Computed values

α-molybdenum diboride in P6/mmm was studied in DFT (r2SCAN), where its crystallographic density Dx equals 7.45 g/cm3, its E_compound − E_competing phases equals 178 meV per atom, its atomization energy per atom equals 6.28 eV/atom and its density of states at the Fermi level equals 0.49 per eV per atom. Measurements on it find a density of 7.78 g/cm³ (hexagonal, theoretical density) and a cohesive energy of 6.55 eV per atom (hexagonal, atomization energy from thermochemical data at 298 K). Within DFT (r2SCAN), Tl2Sb2O(AsO4)2 in P21/c is found to have a crystallographic density Dx of 5.42 g/cm3, an E_compound − E_competing phases of 62 meV per atom and an atomization energy per atom of 4.00 eV/atom.